* TiSb₄ [Cmmm, orthorhombic]: DFT-HSE06 density of states within about 0.4 eV of the Fermi energy 0.498 states/eV per atom, Γ-point frequency of the computational cell's topmost phonon branch 208.2 cm-1
* awaruite (Ni₃Fe), Cd replacing Ni, 1 in 24: DFT-PBEsol density of states within about 0.4 eV of the Fermi energy 0.909 states/eV per atom, spin polarization near the Fermi level -61.60 %, largest local spin magnetic moment μ_spin 2.830 Bohr magnetons
* GeSi₃C₃Sn [P3m1, trigonal], P replacing Si (site 2 of 6), 16.7% P: WC density of states within about 0.4 eV of the Fermi energy 0.154 states/eV per atom
* BaMgPt₂Al [I4̄m2, tetragonal], Pd replacing Pt, 1 in 10: mBEEF density of states within about 0.4 eV of the Fermi energy 0.438 states/eV per atom
* In₃Ga₃N₄As₂ [P3m1, trigonal], neutral vacancy on the In sublattice (site 2 of 3), 36-atom cell: HSE12s density of states within about 0.4 eV of the Fermi energy 0.088 states/eV per atom
* α-Sn [Fd3̄m, cubic], substitutional Lu impurity, 3.12% Lu: DFT-r2SCAN density of states within about 0.4 eV of the Fermi energy 0.203 states/eV per atom
* Mn₂PtGe [P4/mmm, tetragonal], Si replacing Ge, 1 in 8: DFT-PBEsol density of states within about 0.4 eV of the Fermi energy 0.692 states/eV per atom, spin polarization near the Fermi level -14.84 %, total magnetic moment per cell 39.5 Bohr magnetons, largest local spin magnetic moment μ_spin 2.567 Bohr magnetons
* YZr₃Al₈ [R3m, rhombohedral], Nb replacing Zr (next to 12 Al and 4 Zr), 1 in 12: DFT-PBEsol density of states within about 0.4 eV of the Fermi energy 0.414 states/eV per atom
* Si₅C [P2/m, monoclinic], O replacing C, 1 in 4: DFT-r2SCAN density of states within about 0.4 eV of the Fermi energy 0.065 states/eV per atom
* Nb₄VC₂N₃ [P3m1, trigonal]: GAM density of states within about 0.4 eV of the Fermi energy 0.526 states/eV per atom
* LaIr₃Pt₂ [P6/mmm, hexagonal]: r²SCAN+rVV10+SOC density of states within about 0.4 eV of the Fermi energy 0.805 states/eV per atom
* Ti7VC4 [R3m], neutral Ti vacancy (site 1 of 3), 24-atom cell: DFT-PBEsol density of states within about 0.4 eV of the Fermi energy 0.668 states/eV per atom
* HfZrTa₂Te₈ [P3̄m1, trigonal], I replacing Te (site 1 of 4), 1 in 24: HSE06+D3(BJ) density of states within about 0.4 eV of the Fermi energy 0.392 states/eV per atom
* IrGe₄ [C2/c, monoclinic], neutral vacancy on the Ir sublattice, 30-atom cell: optB86b-vdW (remark: doubtful: the cells may differ in a second way, such as a distortion that only some of them made, so their differences needn't come from the stated change) density of states within about 0.4 eV of the Fermi energy 0.312 states/eV per atom
* MgNi₄Ga₃ [R3̄m, rhombohedral], In replacing Ga (8-fold site), 1 in 12: DFT-r2SCAN density of states within about 0.4 eV of the Fermi energy 0.472 states/eV per atom
* Ni₃GeTe₂ [P6₃/mmc, hexagonal]: rMS-RPBEl density of states within about 0.4 eV of the Fermi energy 0.534 states/eV per atom